When tin impurity atoms dissolved in trigonal Ta2C (space group P-3m1, no. 164) (chemical-potential range limited by precipitation of the pure elements or by vacancies forming spontaneously, without other compounds as competing phases) is calculated with PBEsol on r²SCAN geometries (remark: not checked against measurements), the equilibrium activation energy for diffusion by the interstitial mechanism, relative to its most stable site (Ta-rich limit) is 8.16 eV and the equilibrium activation energy for diffusion by the interstitial mechanism, relative to its most stable site (C-rich limit) is 9.16 eV.
When lithium impurity atoms dissolved in cubic TiC (space group Fm-3m, no. 225) (chemical-potential range limited by precipitation of the pure elements or by vacancies forming spontaneously, without other compounds as competing phases) is calculated with RPBE on r²SCAN geometries (remark: not checked against measurements), the equilibrium activation energy for diffusion by the interstitial mechanism, relative to its most stable site (Ti-rich limit) is 1.44 eV and the equilibrium activation energy for diffusion by the interstitial mechanism, relative to its most stable site (C-rich limit) is 1.65 eV.
We ran r2SCAN meta-GGA on rhodium impurity atoms dissolved in cubic NbC (space group Fm-3m, no. 225) (chemical-potential range limited by precipitation of the pure elements or by vacancies forming spontaneously, without other compounds as competing phases) (remark: not checked against measurements; this route is in doubt) and found that its equilibrium activation energy for diffusion by the interstitial mechanism, relative to its most stable site (Nb-rich limit) is 6.32 eV and its equilibrium activation energy for diffusion by the interstitial mechanism, relative to its most stable site (C-rich limit) is 6.39 eV.
We ran r2SCAN meta-GGA on cadmium impurity atoms dissolved in cubic Ni3Si (space group Pm-3m, no. 221) (chemical-potential range limited by precipitation of the pure elements or by vacancies forming spontaneously, without other compounds as competing phases) (remark: not checked against measurements) and found that its equilibrium activation energy for diffusion by the interstitial mechanism, relative to its most stable site (Ni-rich limit) is 6.42 eV and its equilibrium activation energy for diffusion by the interstitial mechanism, relative to its most stable site (Si-rich limit) is 5.83 eV.
When platinum impurity atoms dissolved in tetragonal IrO2 (space group P4_2/mnm, no. 136) (chemical-potential range limited by precipitation of the pure elements or by vacancies forming spontaneously, without other compounds as competing phases) is calculated with RPBE on r²SCAN geometries (remark: not checked against measurements; this route is in doubt), the equilibrium activation energy for diffusion by the interstitial mechanism, relative to its most stable site (Ir-rich limit) is 5.50 eV and the equilibrium activation energy for diffusion by the interstitial mechanism, relative to its most stable site (O-rich limit) is 7.33 eV.
When gold impurity atoms dissolved in hexagonal VN (space group P-6m2, no. 187) (chemical-potential range limited by precipitation of the pure elements or by vacancies forming spontaneously, without other compounds as competing phases) is calculated with PBEsol on r²SCAN geometries (remark: not checked against measurements), the equilibrium activation energy for diffusion by the interstitial mechanism, relative to its most stable site (V-rich limit) is 9.78 eV and the equilibrium activation energy for diffusion by the interstitial mechanism, relative to its most stable site (N-rich limit) is 12.53 eV.
When dissolved Ir in ZrC (space group Fm-3m) (rich limits set by the pure elements or spontaneous vacancies, ignoring other compounds) is calculated with PBEsol on r²SCAN geometries (remark: not checked against measurements), the equilibrium activation energy for diffusion by the interstitial mechanism, relative to its most stable site (Zr-rich limit) is 5.17 eV and the equilibrium activation energy for diffusion by the interstitial mechanism, relative to its most stable site (C-rich limit) is 6.13 eV.
When dissolved Ni in Pd2Si (space group P-62m) (rich limits set by the pure elements or spontaneous vacancies, ignoring other compounds) is calculated with PBEsol on r²SCAN geometries (remark: not checked against measurements; this route is in doubt), the equilibrium activation energy for diffusion by the interstitial mechanism, relative to its most stable site (Pd-rich limit) is 2.24 eV and the equilibrium activation energy for diffusion by the interstitial mechanism, relative to its most stable site (Si-rich limit) is 3.34 eV.
We ran optB86b-vdW on r²SCAN geometries on dissolved Os in Nb2N (space group P-31m) (rich limits set by the pure elements or spontaneous vacancies, ignoring other compounds) (remark: not checked against measurements) and found that its equilibrium activation energy for diffusion by the interstitial mechanism, relative to its most stable site (Nb-rich limit) is 4.63 eV and its equilibrium activation energy for diffusion by the interstitial mechanism, relative to its most stable site (N-rich limit) is 6.21 eV.
When vanadium impurity atoms dissolved in orthorhombic MoN (space group Pnma, no. 62) (chemical-potential range limited by precipitation of the pure elements or by vacancies forming spontaneously, without other compounds as competing phases) is calculated with RPBE on r²SCAN geometries (remark: not checked against measurements; the perfect host can distort, which makes this less sure; this route is in doubt), the equilibrium activation energy for diffusion by the interstitial mechanism, relative to its most stable site (Mo-rich limit) is 8.57 eV and the equilibrium activation energy for diffusion by the interstitial mechanism, relative to its most stable site (N-rich limit) is 9.01 eV.
We ran RPBE on r²SCAN geometries on beryllium impurity atoms dissolved in hexagonal MoC (space group P-6m2, no. 187) (chemical-potential range limited by precipitation of the pure elements or by vacancies forming spontaneously, without other compounds as competing phases) (remark: not checked against measurements) and found that its equilibrium activation energy for diffusion by the interstitial mechanism, relative to its most stable site (Mo-rich limit) is 4.26 eV and its equilibrium activation energy for diffusion by the interstitial mechanism, relative to its most stable site (C-rich limit) is 4.26 eV.
When iridium impurity atoms dissolved in orthorhombic TiSi (space group Pnma, no. 62) (chemical-potential range limited by precipitation of the pure elements or by vacancies forming spontaneously, without other compounds as competing phases) is calculated with PBEsol on r²SCAN geometries (remark: not checked against measurements), the equilibrium activation energy for diffusion by the interstitial mechanism, relative to its most stable site (Ti-rich limit) is 5.47 eV and the equilibrium activation energy for diffusion by the interstitial mechanism, relative to its most stable site (Si-rich limit) is 4.74 eV.
We ran r2SCAN meta-GGA on rhodium impurity atoms dissolved in tetragonal Ta4N5 (space group I4/m, no. 87) (chemical-potential range limited by precipitation of the pure elements or by vacancies forming spontaneously, without other compounds as competing phases) (remark: not checked against measurements) and found that its equilibrium activation energy for diffusion by the interstitial mechanism, relative to its most stable site (Ta-rich limit) is 6.30 eV and its equilibrium activation energy for diffusion by the interstitial mechanism, relative to its most stable site (N-rich limit) is 4.98 eV.
We ran RPBE on r²SCAN geometries on tantalum impurity atoms dissolved in trigonal W2C (space group P-31m, no. 162) (chemical-potential range limited by precipitation of the pure elements or by vacancies forming spontaneously, without other compounds as competing phases) (remark: not checked against measurements) and found that its equilibrium activation energy for diffusion by the interstitial mechanism, relative to its most stable site (W-rich limit) is 8.18 eV and its equilibrium activation energy for diffusion by the interstitial mechanism, relative to its most stable site (C-rich limit) is 8.24 eV.
When silver impurity atoms dissolved in orthorhombic Mo2C (space group Pbcn, no. 60) (chemical-potential range limited by precipitation of the pure elements or by vacancies forming spontaneously, without other compounds as competing phases) is calculated with r2SCAN meta-GGA (remark: not checked against measurements), the equilibrium activation energy for diffusion by the interstitial mechanism, relative to its most stable site (Mo-rich limit) is 4.85 eV and the equilibrium activation energy for diffusion by the interstitial mechanism, relative to its most stable site (C-rich limit) is 5.10 eV.
We ran RPBE on r²SCAN geometries on magnesium impurity atoms dissolved in hexagonal Ti5Si3 (space group P6_3/mcm, no. 193) (chemical-potential range limited by precipitation of the pure elements or by vacancies forming spontaneously, without other compounds as competing phases) (remark: not checked against measurements) and found that its equilibrium activation energy for diffusion by the interstitial mechanism, relative to its most stable site (Ti-rich limit) is 2.39 eV and its equilibrium activation energy for diffusion by the interstitial mechanism, relative to its most stable site (Si-rich limit) is 3.59 eV.
When osmium impurity atoms dissolved in trigonal Ta2N (space group P-31m, no. 162) (chemical-potential range limited by precipitation of the pure elements or by vacancies forming spontaneously, without other compounds as competing phases) is calculated with RPBE on r²SCAN geometries (remark: not checked against measurements), the equilibrium activation energy for diffusion by the interstitial mechanism, relative to its most stable site (Ta-rich limit) is 5.43 eV and the equilibrium activation energy for diffusion by the interstitial mechanism, relative to its most stable site (N-rich limit) is 6.60 eV.
We ran RPBE on r²SCAN geometries on vanadium impurity atoms dissolved in hexagonal TiB2 (space group P6/mmm, no. 191) (chemical-potential range limited by precipitation of the pure elements or by vacancies forming spontaneously, without other compounds as competing phases) (remark: not checked against measurements; may not be converged with the cell's size; this route is in doubt) and found that its equilibrium activation energy for diffusion by the interstitial mechanism, relative to its most stable site (Ti-rich limit) is 9.44 eV and its equilibrium activation energy for diffusion by the interstitial mechanism, relative to its most stable site (B-rich limit) is 12.55 eV.
We ran PBEsol on r²SCAN geometries on dissolved Au in ZrB2 (space group P6/mmm) (rich limits set by the pure elements or spontaneous vacancies, ignoring other compounds) (remark: not checked against measurements; may not be converged with the cell's size; this route is in doubt) and found that its equilibrium activation energy for diffusion by the interstitial mechanism, relative to its most stable site (Zr-rich limit) is 10.49 eV and its equilibrium activation energy for diffusion by the interstitial mechanism, relative to its most stable site (B-rich limit) is 10.33 eV.
We ran optB86b-vdW on r²SCAN geometries on dissolved Cr in MoP (space group P-6m2) (rich limits set by the pure elements or spontaneous vacancies, ignoring other compounds) (remark: not checked against measurements) and found that its equilibrium activation energy for diffusion by the interstitial mechanism, relative to its most stable site (Mo-rich limit) is 5.14 eV and its equilibrium activation energy for diffusion by the interstitial mechanism, relative to its most stable site (P-rich limit) is 6.51 eV.
We ran RPBE on r²SCAN geometries on palladium impurity atoms dissolved in trigonal V2N (space group P-31m, no. 162) (chemical-potential range limited by precipitation of the pure elements or by vacancies forming spontaneously, without other compounds as competing phases) (remark: not checked against measurements) and found that its equilibrium activation energy for diffusion by the interstitial mechanism, relative to its most stable site (V-rich limit) is 3.96 eV and its equilibrium activation energy for diffusion by the interstitial mechanism, relative to its most stable site (N-rich limit) is 5.23 eV.
When chromium impurity atoms dissolved in cubic Mo3Si (space group Pm-3n, no. 223) (chemical-potential range limited by precipitation of the pure elements or by vacancies forming spontaneously, without other compounds as competing phases) is calculated with optB86b-vdW on r²SCAN geometries (remark: not checked against measurements), the equilibrium activation energy for diffusion by the interstitial mechanism, relative to its most stable site (Mo-rich limit) is 6.17 eV and the equilibrium activation energy for diffusion by the interstitial mechanism, relative to its most stable site (Si-rich limit) is 6.57 eV.
We ran r2SCAN meta-GGA on tungsten impurity atoms dissolved in hexagonal NbSi2 (space group P6_222, no. 180) (chemical-potential range limited by precipitation of the pure elements or by vacancies forming spontaneously, without other compounds as competing phases) (remark: not checked against measurements) and found that its equilibrium activation energy for diffusion by the interstitial mechanism, relative to its most stable site (Nb-rich limit) is 5.16 eV and its equilibrium activation energy for diffusion by the interstitial mechanism, relative to its most stable site (Si-rich limit) is 6.76 eV.
When beryllium impurity atoms dissolved in tetragonal WSi2 (space group I4/mmm, no. 139) (chemical-potential range limited by precipitation of the pure elements or by vacancies forming spontaneously, without other compounds as competing phases) is calculated with RPBE on r²SCAN geometries (remark: not checked against measurements; may not be converged with the cell's size; this route is in doubt), the equilibrium activation energy for diffusion by the interstitial mechanism, relative to its most stable site (W-rich limit) is 5.35 eV and the equilibrium activation energy for diffusion by the interstitial mechanism, relative to its most stable site (Si-rich limit) is 4.90 eV.